Calculated properties

AgPS₂ (R3̄, #148) was studied in PBEsol, where its energy of formation equals -0.15 eV per atom.

Within PBE, TiSiC₂ (P3m1, #156) is found to have an energy of formation of -0.16 eV per atom.

ordered CdS₀.₇₅Te₀.₂₅ (P3m1, #156) was studied in PBEsol+D3, where its energy of formation equals -0.59 eV per atom.

Within optB86b-vdW, Ti₃VSi₃Ge (Pm, #6) (remark: doubtful: it includes the strain energy of another functional's geometry) is found to have an energy of formation of -0.61 eV per atom.

Within PET-OMat-S (machine-learned potential), AlFe₃Ge (Pm3̄m, #221) is found to have an energy of formation of 0.78 eV per atom.

Within LAK, CuSc₂SiN₄ (P6̄m2, #187) (remark: doubtful: it includes the strain energy of another functional's geometry) is found to have an energy of formation of -0.76 eV per atom.

PtW₂S₄Se₂ (Cm, #8) was studied in PBE+D3(BJ), where its energy of formation equals -0.50 eV per atom.

Ru₃CoSi₈ (Pm3̄m, #221) was studied in r2SCAN, where its energy of formation equals -0.29 eV per atom.

Al₂B₄N₅As (Amm2, #38) was studied in rev-vdW-DF2, where its energy of formation equals -0.50 eV per atom.

SbBAs₂ (P3̄m1, #164) was studied in SevenNet-0 (machine-learned potential) (remark: doubtful: it includes the strain energy of another functional's geometry), where its energy of formation equals 0.18 eV per atom.

AlIn₂PAs₂ (P3m1, #156) was studied in WC (remark: doubtful: it includes the strain energy of another functional's geometry), where its energy of formation equals -0.28 eV per atom.

Within r2SCAN, SbVBr₈ (P2, #3) (remark: doubtful: it includes the strain energy of another functional's geometry) is found to have an energy of formation of -0.88 eV per atom.